DFT results

Compound, Space group, Functional, Ge–O nearest-neighbor distance [Å]
GeO2, "C2, No. 5", r2SCAN, 1.74